DFT results

[r²SCAN+rVV10] Nb2PS2 [P63/mmc]: density = 5.27 g/cm^3, energy above the lowest-energy combination of other phases = 48 meV/atom, E_coh per atom = 5.80 eV atom⁻¹, density of states at the Fermi level = 0.58 per eV per atom
[r2SCAN] TiV2W4Hg [P4/nmm]: density = 14.26 g/cm^3, energy above the lowest-energy combination of other phases = 42 meV/atom, E_coh per atom = 5.86 eV atom⁻¹, density of states at the Fermi level = 0.54 per eV per atom